1. LaYGaAl (space group Amm2): r2SCAN mean Bader basin volume (La) 26.2 Å³, mean Bader basin volume (Y) 20.0 Å³, mean Bader basin volume (Ga) 33.2 Å³, mean Bader basin volume (Al) 28.6 Å³
2. Ba₃Sn₂MoO₉ (space group C2/m): r²SCAN+U bulk modulus 163 GPa
3. Mg2Pt4Si3 (space group Cmce): r2SCAN elastic constant (C11) 253 GPa, elastic constant (C12) 105 GPa, elastic constant (C13) 136 GPa, elastic constant (C22) 212 GPa, elastic constant (C23) 162 GPa, elastic constant (C33) 254 GPa
4. LaPd₆B (space group R-3m): r2SCAN absorption of a small sphere in water (400 to 700 nm) 16 μm²/μm³, absorption of a small sphere in water (700 to 1350 nm) 5.2 μm²/μm³
5. Y₂Ir₂Si₂C (space group C2/m): r2SCAN electrons per atom (filled shells, Y 4d) 2.2, band centre from the Fermi level (filled shells, Y 4d) -3.16 eV, electrons per atom (filled shells, Ir 5d) 7.7, band centre from the Fermi level (filled shells, Ir 5d) -4.36 eV, electrons per atom (filled shells, Si 3p) 2.9, band centre from the Fermi level (filled shells, Si 3p) -4.21 eV
6. Fe3Ni4Zn (space group Pmmm): r2SCAN states at the Fermi level per eV per atom of its element (Fe 3d) 0.62, states at the Fermi level per eV per atom of its element (Ni 3d) 0.37, states at the Fermi level per eV per atom of its element (Zn 3d) 0.019
7. Ba₃Pd₄P₄ (space group C2/m): r2SCAN shear modulus 33.0 GPa, Young's modulus 86.3 GPa, Poisson ratio 0.31, density 6.66 g/cm³, hydrostatic bulk modulus 71.8 GPa, universal anisotropy index 0.34
8. MnInAlTe₄ (space group I-4): r²SCAN+rVV10 Curie Weiss temperature -45 K
9. Sr₂YCu₂AlO₇ (space group Ima2): r²SCAN+U calculated band gap 1.21 eV
10. C12H12N4S2 (space group P-1): r²SCAN+rVV10 energy of formation -0.02 eV/atom
11. Mn2Sc2O7 (space group Fd-3m): r²SCAN+U shear modulus 132 GPa, Young's modulus 332 GPa, Poisson ratio 0.25, density 4.70 g/cm³, hydrostatic bulk modulus 225 GPa, universal anisotropy index 0.05
12. Rb8Bi2Se (space group Immm): r²SCAN+SOC valence spin splitting 0.00 meV, valence spin splitting coefficient α 0.00 eV Å, conduction spin splitting 0.00 meV, conduction spin splitting coefficient α 0.00 eV Å
13. BaAu5Ge2 (space group Immm): r2SCAN resistivity times mean free path along worst axis 24.6 ×10⁻¹⁶ Ω m²
14. LuCoC₂ (space group Amm2): r2SCAN unscreened plasma energy of free electrons 2.64 eV, least unscreened plasma energy over polarisations 2.07 eV, lowest plasmon 18.16 eV, sunlight absorbed by an opaque piece 56 %, daylight through a 10 nm film 37 %, width of hyperbolic range 0.68 eV
15. TmZnAl (space group P6₃/mmc): r2SCAN energy of formation -0.50 eV/atom
16. ordered Ta₁.₅Nb₁.₅Ir (space group Pmm2): r2SCAN permittivity at 633 nm (ε1) 0.68, permittivity at 633 nm (ε2) 39
17. Y₂ZrIr₂In₃ (space group Amm2): r2SCAN elastic constant (C11) 118 GPa, elastic constant (C12) 90.9 GPa, elastic constant (C13) 75.1 GPa, elastic constant (C22) 146 GPa, elastic constant (C23) 72.8 GPa, elastic constant (C33) 171 GPa
18. Sr₂YBiO₆ (space group Pn-3): r2SCAN gap slope with pressure 55.2 meV/GPa, calculated gap slope with log volume -7.31 eV, calculated least direct gap slope with log volume -7.31 eV, hydrostatic bulk modulus 132 GPa
19. LaAgAuGe2 (space group I-4m2): r2SCAN field gradient Vzz (La) 1.81 ×10²¹ V/m², field gradient's asymmetry (La) 0.00, quadrupole coupling size (La) 9.01 MHz, highest NQR line (La) 1.93 MHz, field gradient Vzz (Ag) -3.38 ×10²¹ V/m², field gradient's asymmetry (Ag) 0.00
20. Sr₂GeSe₃ (space group C2/c): r²SCAN+rVV10 shifted to the HSE06 gap onset of direct absorption at 1 per μm 2.94 eV, calculated onset above band gap 0.13 eV, onset of direct absorption at 10 per μm 3.07 eV, direct absorption at 589 nm 0.00 per μm, efficiency of an ideal solar cell 0.5 μm thick by direct absorption 5.1 %
21. La₅Ag₂Al (space group I4/mcm): r2SCAN mean Bader charge (La) 0.92 e, mean Bader charge (Ag) -1.43 e, mean Bader charge (Al) -1.74 e
22. Ca₂Ru₇O₁₈ (space group P-1): r2SCAN net moment 0.00 μB/atom
23. ScHf₂Pd₂ (space group P4/mbm): r2SCAN unscreened plasma energy of free electrons 2.78 eV, least unscreened plasma energy over polarisations 2.40 eV, lowest plasmon 13.99 eV, plasmonic quality −ε1/ε2 at 633 nm 0.32, sunlight absorbed by an opaque piece 40 %, daylight through a 10 nm film 28 %
24. Zr3Ni3As4 (space group I-43d): r2SCAN quadrupole coupling size (Ni) 3.62 MHz, highest NQR line (Ni) 1.81 MHz, field gradient Vzz (As) -8.40 ×10²¹ V/m², field gradient's asymmetry (As) 0.00, quadrupole coupling size (As) 63.2 MHz, highest NQR line (As) 31.6 MHz